Computed values

According to rVV10, GeTe [Cmc21] (on the lattice of SiTe) has a D(E) averaged from about 0.2 eV below to about 0.2 eV above EF of 0.232 states/eV per atom and an average electron speed at the Fermi level of 4.337 10⁵ m/s. At the HSE12 level, Co2Si2Ge [#164] (same cell size and shape as Co2Ga2Ge) shows a D(E) averaged from about 0.2 eV below to about 0.2 eV above EF of 0.238 states/eV per atom. At the LDA level, ruthenium diboride [#59] (shear strain of +1.5% between the [001] and [100] directions) shows a D(E) averaged from about 0.2 eV below to about 0.2 eV above EF of 0.215 states/eV per atom, an E_strain of 0.604 meV per atom and a shear stress τ of 1.466 GPa. At the optPBE-vdW level, Cu3Zr3SiGe2 [#189] shows a D(E) averaged from about 0.2 eV below to about 0.2 eV above EF of 0.595 states/eV per atom. According to r2SCAN, intermetallic ScPt2In [#119] has a D(E) averaged from about 0.2 eV below to about 0.2 eV above EF of 0.321 states/eV per atom, an average electron speed at the Fermi level of 6.721 10⁵ m/s, an orientationally averaged unscreened plasma frequency of 4.816 eV, an intraband plasma frequency ωp (E ∥ ab) of 5.252 eV, a ħω_p,c of 3.800 eV and a direction-averaged resistivity scaling figure of merit (ρ0λ) of 15.44 10⁻¹⁶ Ω m². According to SG4, AuCd-type PtNb (uniaxial [001] strain of -0.8%) has a D(E) averaged from about 0.2 eV below to about 0.2 eV above EF of 0.820 states/eV per atom, an average electron speed at the Fermi level of 4.181 10⁵ m/s, an E_strain of 1.161 meV per atom and a uniaxial stress (+ tensile, − compressive) of -2.813 GPa. At the PBEsol level, TaMnRu2 [P4/mmm] shows a D(E) averaged from about 0.2 eV below to about 0.2 eV above EF of 0.469 states/eV per atom, an average electron speed at the Fermi level of 3.978 10⁵ m/s, a degree of spin polarisation around EF of 45.95 %, a Voigt–Reuss–Hill shear modulus of 119.2 GPa, a Young's modulus (Voigt–Reuss–Hill average) of 309.4 GPa and an elastic modulus C11 of 404.7 GPa. At the PBEsol level, TiAgAl2 [P4/mmm] shows a D(E) averaged from about 0.2 eV below to about 0.2 eV above EF of 0.562 states/eV per atom, an average electron speed at the Fermi level of 3.746 10⁵ m/s, a Voigt–Reuss–Hill shear modulus of 50.31 GPa, a Young's modulus (Voigt–Reuss–Hill average) of 132.1 GPa, an elastic modulus C11 of 200.7 GPa and an elastic modulus C12 of 51.15 GPa. At the PBEsol level, intermetallic RuCoNiAl3 [#99] (under biaxial strain of +2% in the (001) plane, other dimensions fixed) shows a D(E) averaged from about 0.2 eV below to about 0.2 eV above EF of 0.419 states/eV per atom, an orientationally averaged unscreened plasma frequency of 3.958 eV, an intraband plasma frequency ωp (E ∥ ab) of 4.226 eV, a direction-averaged resistivity scaling figure of merit (ρ0λ) of 16.13 10⁻¹⁶ Ω m², a basal-plane ρλ of 13.47 10⁻¹⁶ Ω m² and a ρ0 × λ (∥ c) of 26.70 10⁻¹⁶ Ω m². According to HSE12, TiCr2 [Fd-3m] (+2.25% shear strain between [001] and [110]) has a D(E) averaged from about 0.2 eV below to about 0.2 eV above EF of 0.288 states/eV per atom, an E_strain of 2.032 meV per atom and a shear stress τ of 2.294 GPa. According to LDA, TiGe (titanium germanide) [#62] has a D(E) averaged from about 0.2 eV below to about 0.2 eV above EF of 0.331 states/eV per atom. At the PBEsol level, Y2LaNC2 [#164] ((0001) in-plane biaxial strain of -2%) shows a D(E) averaged from about 0.2 eV below to about 0.2 eV above EF of 1.098 states/eV per atom, an E_strain of 10.06 meV per atom and a half-trace of the in-plane stress tensor (compression negative) of -4.973 GPa.